Calculated properties

When CrO₄Sn (space group P2₁/c) is calculated with r²SCAN+U and HSE06, the static k value is 28.2.
We ran r²SCAN and r²SCAN+rVV10 on AuCN (space group P6mm) and found that its static k value is 6.8.
When Ag₂F₆Pt (space group R3̄) is calculated with r²SCAN and r²SCAN+rVV10, the static k value is 6.1.
We ran r²SCAN and r²SCAN+rVV10 on AuBaLaS₃ (space group Cmcm) and found that its static k value is 18.7.
We ran r²SCAN and r²SCAN+rVV10 on AgAlP2S6 (space group C2) and found that its static k value is 9.9.
When Rb2LiVCl6 (space group C2/m) is calculated with r²SCAN+U and HSE06, the static k value is 8.5.
When La₂O₆W (space group P2₁2₁2₁) is calculated with DFT-r2SCAN, the static k value is 21.8.
When KCuZrSe3 (space group Cmcm) is calculated with DFT-r2SCAN, the static k value is 73.4.
When FeHf₂PdSb₂ (space group I4̄2d) is calculated with DFT-r2SCAN, the static k value is 26.4.
We ran DFT-r2SCAN on SrAl2(PO4)2F2 (space group P212121) and found that its static k value is 7.9.
We ran DFT-r2SCAN on BNaO₃Sr (space group P2₁/c) and found that its static k value is 9.2.
When AgCl₂Cs (space group Cmcm) is calculated with r²SCAN and r²SCAN+rVV10, the static k value is 7.4.
We ran r²SCAN and r²SCAN+rVV10 on CLYC (Cl₆Cs₂LiY) and found that its static k value is 8.3.
We ran DFT-r2SCAN on Na₆O₉S₂ (space group Fm3̄m) and found that its static k value is 4.9.
We ran r²SCAN+U and HSE06 on CrMn₃O₆ (space group R3̄) and found that its static k value is 20.3.
We ran r²SCAN+rVV10 and HSE06 on IMnSbSe₂ (space group C2/m) and found that its static k value is 30.0.
When B₃₆CCa₃Si₉ (space group R3m) is calculated with DFT-r2SCAN, the static k value is 10.7.
When Ca₂P₂Sr (space group P3̄m1) is calculated with r²SCAN and r²SCAN+rVV10, the static k value is 12.9.
When Mg2Pb (space group Fm-3m) is calculated with DFT-r2SCAN, the static k value is 25.6.
We ran DFT-r2SCAN on Mo₂O₈Zr (space group Pmn2₁) and found that its static k value is 11.8.
When α-CdCrO₄ is calculated with DFT-r2SCAN, the static k value is 8.1.
We ran DFT-r2SCAN on Al₂B₂F₂O₆Sn (space group I4₁/amd) and found that its static k value is 5.5.
When Zn2(AsO4)(OH) (space group P-1) is calculated with DFT-r2SCAN, the static k value is 8.4.
When AlBaN₇O₂Si₅ (space group P1) is calculated with DFT-r2SCAN, the static k value is 12.3.